First-principles data

* glassy CoWB (atomic ratio Co:W:B = 62:5:33): DFT (r2SCAN) (remark: a learned potential made the glass) mass per unit volume 8.88 g/cm3
* GeAsTeSe glass (atomic ratio Ge:As:Te:Se = 28:28:23:21): r2SCAN+rVV10 (remark: a learned potential made the glass) harmonic heat capacity at 500 K 0.281 J/(g K), harmonic heat capacity at 600 K 0.282 J/(g K)
* Zr26.1Si5.2Sr3.1O65.6 glass: r2SCAN+rVV10 (remark: a learned potential made the glass; this method failed its lab check; its conductivities tend to be low) Allen–Feldman κ at 100 K 0.457 W/m-K, Allen–Feldman κ at 150 K 0.640 W/m-K, Allen–Feldman κ at 200 K 0.768 W/m-K, Allen–Feldman κ at 250 K 0.858 W/m-K, Allen–Feldman κ at 400 K 1.00 W/m-K, Allen–Feldman κ at 500 K 1.04 W/m-K
* amorphous Hf63Ti27Si10 oxide: r2SCAN with HSE06's shift (remark: a learned potential made the glass) theoretical optical band gap (Tauc) 4.395 eV, n at 633 nm 2.107
* Pb20Te20O60 glass: r2SCAN+rVV10 (remark: a learned potential made the glass) harmonic heat capacity at 500 K 0.301 J/(g K), harmonic heat capacity at 600 K 0.308 J/(g K)
* B18.6Si17.9O63.6 glass: r2SCAN with HSE06's shift (remark: a learned potential made the glass) theoretical optical band gap (Tauc) 8.220 eV, n at 633 nm 1.460
* Si30.2Y10.6O24.9N34.3 glass: r2SCAN with HSE06's shift (remark: a learned potential made the glass) theoretical optical band gap (Tauc) 4.502 eV, n at 633 nm 1.946
* GeSbTeSe glass (atomic ratio Ge:Sb:Te:Se = 10:55:26:9): r2SCAN+rVV10 (remark: a learned potential made the glass; this method failed its lab check; its conductivities tend to be low) Allen–Feldman κ at 100 K 0.145 W/m-K, Allen–Feldman κ at 150 K 0.151 W/m-K, Allen–Feldman κ at 200 K 0.153 W/m-K, Allen–Feldman κ at 250 K 0.154 W/m-K, Allen–Feldman κ at 400 K 0.155 W/m-K, Allen–Feldman κ at 500 K 0.156 W/m-K
* glassy NiZrSi (atomic ratio Ni:Zr:Si = 54:19:27): DFT (r2SCAN) (remark: a learned potential made the glass; this method failed its lab check) thermal conductivity κ at 100 K 1.67 W/m-K, thermal conductivity κ at 150 K 2.36 W/m-K, thermal conductivity κ at 200 K 3.00 W/m-K, thermal conductivity κ at 250 K 3.63 W/m-K, thermal conductivity κ at 400 K 5.53 W/m-K, thermal conductivity κ at 500 K 6.81 W/m-K
* non-crystalline Al0.39Ba0.25Zr0.2Si0.16O1.55: r2SCAN+rVV10 (remark: a learned potential made the glass) mass per unit volume 4.13 g/cm3
* TeO2 glass, electrons trapped by the film itself, mean of the individual site values: hybrid DFT (HSE06) (remark: this method failed its lab check; a learned potential made the glass) E(-/0) - E_VBM 3.03 eV, E_CBM - E(-/0) 0.89 eV, E(2-/-) - E_VBM 2.02 eV, E_CBM - E(2-/-) 1.90 eV, E(2-/0) - E_VBM 2.52 eV, E_CBM - E(2-/0) 1.40 eV
* Zr18.7Ta12.5O68.8 glass: r2SCAN+rVV10 (remark: a learned potential made the glass) site-averaged O Born charge -2.54 e, site-averaged Ta Born charge 6.00 e, site-averaged Zr Born charge 5.32 e
* Al20.6Si16.2O63.2 glass: r2SCAN+rVV10 (remark: a learned potential made the glass) mass per unit volume 2.72 g/cm3
* amorphous Si47B29Al16Ge8 oxide: r2SCAN+rVV10 (remark: a learned potential made the glass) density (d) 2.307 g/cm3, Young's modulus of elasticity 56.871 GPa, cation coordination number (mean) 3.774, average bond length 1.598 Å, formation energy E_f -2.762 eV/atom
* Al22.3Ca10.5Si7.7O59.4 glass: r2SCAN+rVV10 (remark: a learned potential made the glass) mass per unit volume 2.90 g/cm3
* Zr28.3Hf5O66.7 glass: r2SCAN+rVV10 (remark: a learned potential made the glass; this method failed its lab check; its conductivities tend to be low) Allen–Feldman κ at 600 K 1.16 W/m-K
* amorphous Zr83Ga17 oxide: DFT (r2SCAN) (remark: a learned potential made the glass) DC dielectric constant 22.311
* Zn23.1Ge7.7W7.7O61.5 glass: r2SCAN+rVV10 (remark: a learned potential made the glass) mass per unit volume 5.72 g/cm3
* amorphous Si62B32P6 oxide: DFT (r2SCAN) (remark: a learned potential made the glass) DC dielectric constant 3.629
* GeSiTe glass (atomic ratio Ge:Si:Te = 22:25:53): r2SCAN+rVV10 (remark: a learned potential made the glass) harmonic heat capacity at 500 K 0.268 J/(g K), harmonic heat capacity at 600 K 0.270 J/(g K)
* amorphous As7Se93: r2SCAN+rVV10 (remark: a learned potential made the glass) electronic contribution to the dielectric constant 7.42, relative permittivity ε_r (static) 9.31
* glassy TiAlWTa (atomic ratio Ti:Al:W:Ta = 39:30:25:6): DFT (r2SCAN) (remark: a learned potential made the glass; some cells are partly ordered; not converged) absolute Seebeck coefficient at room temperature 0.5 μV/K
* Sn16.4Ga7.7In7.7W3.1O65.2 glass: r2SCAN+rVV10 (remark: a learned potential made the glass; this method failed its lab check; its conductivities tend to be low) harmonic Allen-Feldman heat conductivity at room temperature 0.786 W/m-K, thermal diffusivity a (T = 300 K) 0.321 mm²/s
* amorphous Si65H19N16 at 2.004 g/cm³: DFT (r2SCAN) (remark: a learned potential made the glass) DC dielectric constant 10.366